Simulation summary

tetragonal InPdAu2 (space group #123), -1% biaxial strain in the (001) plane by PET-MAD-S 1.6 (machine-learned potential) → minimum optical phonon frequency ω_min at the Γ point (imaginary modes negative) 63.30 cm^-1
trigonal WMoReS9 (space group #156) by PBE → minimum optical phonon frequency ω_min at the Γ point (imaginary modes negative) -71.95 cm^-1
rhombohedral ZnGeN2 (space group #160), -1.6% biaxial strain in the (0001) plane by PBEsol → minimum optical phonon frequency ω_min at the Γ point (imaginary modes negative) 116.8 cm^-1
cubic Li8Se3O (space group #221) by PBE → minimum optical phonon frequency ω_min at the Γ point (imaginary modes negative) -137.3 cm^-1, average high-frequency dielectric constant 4.221
InCu3O2 (space group R-3m) by MACE-MPA-0 (machine-learned potential) (remark: doubtful: it relaxed to a cell whose proportions differ from the given one's by over 8%) → minimum optical phonon frequency ω_min at the Γ point (imaginary modes negative) 37.46 cm^-1
antiperovskite AlTi3N, +3% uniaxial strain along [110] by PBE → minimum optical phonon frequency ω_min at the Γ point (imaginary modes negative) 125.6 cm^-1
NbP (space group I41md), -3% biaxial strain in the (001) plane by MACE-MPA-0 (machine-learned potential) → minimum optical phonon frequency ω_min at the Γ point (imaginary modes negative) 153.2 cm^-1
A-type Y2O3 by PBE → minimum optical phonon frequency ω_min at the Γ point (imaginary modes negative) 133.2 cm^-1, average high-frequency dielectric constant 4.416, mean long-wavelength refractive index 2.101, refractive index difference n_e − n_o -0.048; vs lab value: Y2O3 (Ia-3): electronic permittivity = 3.64; Y2O3 (cubic, Ia-3): refractive index = 1.93 (at 589 nm)
hexagonal Li3N (space group #191) by LDA → minimum optical phonon frequency ω_min at the Γ point (imaginary modes negative) -72.52 cm^-1
SnGeSiO6 (space group P2) by MACE-MPA-0 (machine-learned potential) → minimum optical phonon frequency ω_min at the Γ point (imaginary modes negative) -97.53 cm^-1
tetragonal Sn2BaPAs (space group #99) by PET-MAD-S 1.6 (machine-learned potential) → minimum optical phonon frequency ω_min at the Γ point (imaginary modes negative) 22.74 cm^-1
cubic Ru3NiSi8 (space group #221) by PET-OMat-S (machine-learned potential) → minimum optical phonon frequency ω_min at the Γ point (imaginary modes negative) 86.05 cm^-1
NiAs-type NiS, +1% uniaxial strain along [1-100] by LDA → minimum optical phonon frequency ω_min at the Γ point (imaginary modes negative) 97.03 cm^-1
TiTaSi2 (space group P-6m2), +2.4% uniaxial strain along [001], other dimensions held by MACE-MPA-0 (machine-learned potential) → minimum optical phonon frequency ω_min at the Γ point (imaginary modes negative) 106.7 cm^-1
tetragonal SnIn2Ni2Sb (space group #115) by MACE-MPA-0 (machine-learned potential) → minimum optical phonon frequency ω_min at the Γ point (imaginary modes negative) 63.79 cm^-1
tetragonal ordered Sc0.75Al0.25N (space group #123) by PBEsol → minimum optical phonon frequency ω_min at the Γ point (imaginary modes negative) 98.88 cm^-1
trigonal ordered HgS0.5Se0.5 (space group #156), +1.2% biaxial strain in the (0001) plane by LDA → minimum optical phonon frequency ω_min at the Γ point (imaginary modes negative) 19.76 cm^-1
Hf2Au (space group I4/mmm) by PET-MAD-S 1.6 (machine-learned potential) → minimum optical phonon frequency ω_min at the Γ point (imaginary modes negative) 84.40 cm^-1
CaAuAs (space group P63/mmc), +2% biaxial strain in the (10-10) plane by PET-OMat-S (machine-learned potential) → minimum optical phonon frequency ω_min at the Γ point (imaginary modes negative) -28.20 cm^-1
tetragonal Hf2SiGeO8 (space group #82) by MACE-MPA-0+D3(BJ) (machine-learned potential) → minimum optical phonon frequency ω_min at the Γ point (imaginary modes negative) 134.7 cm^-1
tetragonal MoTaC2 (space group #123) by PBEsol → minimum optical phonon frequency ω_min at the Γ point (imaginary modes negative) 143.5 cm^-1
tetragonal ordered Hf0.5Zr0.5O2 (space group #115), -1% uniaxial strain along [001] by PBE (remark: doubtful) → minimum optical phonon frequency ω_min at the Γ point (imaginary modes negative) 76.98 cm^-1
rhombohedral CaCN2 (space group #166), -2.4% uniaxial strain along [11-20] by PBE → minimum optical phonon frequency ω_min at the Γ point (imaginary modes negative) 236.0 cm^-1, average high-frequency dielectric constant 3.374, mean long-wavelength refractive index 1.837
hexagonal CdSe, +0.75% biaxial strain in the (0001) plane by PBE → minimum optical phonon frequency ω_min at the Γ point (imaginary modes negative) 35.00 cm^-1